formula & space group & system & method & remark & result \\
\hline
rhombohedral zirconium disulfide (ZrS2) & R-3m & -1% biaxial strain parallel to (0001) & r2SCAN+D3(BJ) & - & energy relative to the unstrained cell 2.430 meV/atom; mean in-plane stress, positive in tension -1.725 GPa \\
titanium dioxide(B) & C2/m & [010] axis strained uniaxially by +0.5% & DFT (r2SCAN) & - & energy relative to the unstrained cell 0.236 meV/atom; uniaxial stress, positive in tension 1.264 GPa \\
zinc-blende boron arsenide & - & [001] axis strained uniaxially by -1.5% & PBEsol+D3 & - & energy relative to the unstrained cell 2.326 meV/atom; uniaxial stress, positive in tension -3.618 GPa \\
tetragonal ordered AlP0.75As0.25 & P-4m2 & +1.6% axial strain along [100] at fixed cross-section & GFN1-xTB (tight binding) & - & energy relative to the unstrained cell 2.065 meV/atom; uniaxial stress, positive in tension 1.875 GPa \\
Cd2I3Cl3 & C2 & +3% biaxial strain in the (001) plane & PET-OMAD-S (machine-learned potential) & doubtful: it relaxed to a cell whose proportions differ from the given one's by over 8% & energy relative to the unstrained cell 0.993 meV/atom; mean in-plane stress, positive in tension 0.134 GPa \\
triclinic Pb3ZrSr4O12 & P-1 & +0.8% biaxial strain parallel to (010) & CHGNet 0.3.0 (machine-learned potential) & - & energy relative to the unstrained cell 0.809 meV/atom; mean in-plane stress, positive in tension 1.073 GPa \\
ZrSn2S5Se & P3m1 & +1.6% biaxial strain in the (0001) plane, other dimensions held & rVV10 & - & energy relative to the unstrained cell 5.436 meV/atom; mean in-plane stress, positive in tension 2.188 GPa \\
cubic SnNiLuLi & F-43m & +2% biaxial strain parallel to (001) & SevenNet-l3i5 (machine-learned potential) & - & energy relative to the unstrained cell 4.884 meV/atom; mean in-plane stress, positive in tension 2.327 GPa \\
HfZrN2O & I4mm & +1.5% uniaxial strain along [110], other dimensions held & DFT (r2SCAN) & - & energy relative to the unstrained cell 3.516 meV/atom; uniaxial stress, positive in tension 4.496 GPa \\
stannite SnCdCu2Te4 & - & [001] axis strained uniaxially by +0.8% & DFT-PBEsol & - & energy relative to the unstrained cell 0.209 meV/atom; uniaxial stress, positive in tension 0.287 GPa \\
InAl3P2As2 & Amm2 & +3.6% uniaxial strain along [100], other dimensions held & DFT-PBEsol & - & energy relative to the unstrained cell 11.62 meV/atom; uniaxial stress, positive in tension 4.438 GPa \\
rhombohedral zinc oxide (ZnO) & R3m & [0001] axis strained uniaxially by +3% & DFT-PBEsol & - & energy relative to the unstrained cell 4.672 meV/atom; uniaxial stress, positive in tension 4.918 GPa \\
tetragonal PtSr2H4 & I4/mmm & -1% biaxial strain parallel to (001) & optB88-vdW & - & energy relative to the unstrained cell 0.937 meV/atom; mean in-plane stress, positive in tension -1.009 GPa \\
orthorhombic ordered Mg0.75Zn0.25O & Pmmm & -3% axial strain along [010] at fixed cross-section & rigid-ion Morse (force field) & - & energy relative to the unstrained cell 9.128 meV/atom; uniaxial stress, positive in tension -11.12 GPa \\
orthorhombic B2NP & Pmc21 & -2.4% biaxial strain parallel to (100) & DFT-PBEsol & - & energy relative to the unstrained cell 20.86 meV/atom; mean in-plane stress, positive in tension -16.72 GPa \\
tetragonal MgCaSe2 & P4/mmm & -1.5% biaxial (100) strain at constant perpendicular cell length & DFT-PBEsol & - & energy relative to the unstrained cell 5.432 meV/atom; mean in-plane stress, positive in tension -2.246 GPa \\
γ-germanium nitride & - & [001] axis strained uniaxially by +1% & rMS-RPBEl & - & energy relative to the unstrained cell -0.290 meV/atom; uniaxial stress, positive in tension 2.039 GPa \\
monoclinic Sr2N2Cl & C2/c & -3% biaxial (001) strain at constant perpendicular cell length & MACE-MPA-0 (machine-learned potential) & - & energy relative to the unstrained cell 13.72 meV/atom; mean in-plane stress, positive in tension -3.942 GPa \\
rhombohedral SnPb3STe3 & R3m & +2% axial strain along [0001] at fixed cross-section & r2SCAN+rVV10 & - & energy relative to the unstrained cell 2.233 meV/atom; uniaxial stress, positive in tension 1.000 GPa \\
monoclinic B3PAsSb & Cm & [100] axis strained uniaxially by -1.6% & PET-OMAD-S (machine-learned potential) & - & energy relative to the unstrained cell 3.035 meV/atom; uniaxial stress, positive in tension -4.357 GPa \\
titanite-type CaGe2O5 & C2/c & -3% axial strain along [010] at fixed cross-section & rigid-ion Morse (force field) & - & energy relative to the unstrained cell 10.38 meV/atom; uniaxial stress, positive in tension -9.566 GPa \\
B19 IrW & Pmma & -0.75% biaxial strain parallel to (100) & PET-OMat-S (machine-learned potential) & - & energy relative to the unstrained cell 3.064 meV/atom; mean in-plane stress, positive in tension -4.560 GPa \\
Hf2SnS4TeSe & Cm & +1.12% shear strain between [100] and [010] & HSE06+D3(BJ) & - & energy relative to the unstrained cell 0.166 meV/atom; shear stress 0.190 GPa \\
tetragonal NiPt4Co & P4/mmm & [100] axis strained uniaxially by +1.5% & EAM (force field) & - & energy relative to the unstrained cell 1.707 meV/atom; uniaxial stress, positive in tension 2.636 GPa \\